Cu/Cu(111), single adatom at an A-type step with alternating Cu and Ta edge atoms
functional: transition-state theory on r2SCAN+rVV10
remark: this method missed its lab check on barriers; the added element's arrangement is assumed
rate per path of hopping along the step's foot (25 °C): 730000 s⁻¹
rate per path of hopping along the step's foot (100 °C): 1.6e+07 s⁻¹
rate per path of hopping along the step's foot (250 °C): 5.5e+08 s⁻¹
rate per path of hopping along the step's foot (400 °C): 3.9e+09 s⁻¹

lone rhodium adatom at a B step on Rh(111) whose edge has nickel in every second site
functional: transition-state theory on PBEsol
remark: the same calculation in r2SCAN+rVV10 missed its lab check on barriers; functionals disagree on its spin; the added element's arrangement is assumed
rate per path of hopping along the step's foot (25 °C): 350 s⁻¹
rate per path of hopping along the step's foot (100 °C): 30000 s⁻¹
rate per path of hopping along the step's foot (250 °C): 4.8e+06 s⁻¹
rate per path of hopping along the step's foot (400 °C): 8e+07 s⁻¹

single Rh atom adsorbed at an A-type, square-microfaceted step of Ru(0001)
functional: transition-state theory on PBEsol
remark: the same calculation in r2SCAN+rVV10 missed its lab check on barriers
rate per path of hopping along the step's foot (25 °C): 0.00022 s⁻¹
rate per path of hopping along the step's foot (100 °C): 0.43 s⁻¹
rate per path of hopping along the step's foot (250 °C): 2400 s⁻¹
rate per path of hopping along the step's foot (400 °C): 290000 s⁻¹

a single Co adatom at an A step (with a square microfacet) of Ni(111)
functional: transition-state theory on RPBE
remark: the same calculation in r2SCAN+rVV10 missed its lab check on barriers
rate per path of hopping along the step's foot (25 °C): 86000 s⁻¹
rate per path of hopping along the step's foot (100 °C): 3.1e+06 s⁻¹
rate per path of hopping along the step's foot (250 °C): 1.9e+08 s⁻¹
rate per path of hopping along the step's foot (400 °C): 1.8e+09 s⁻¹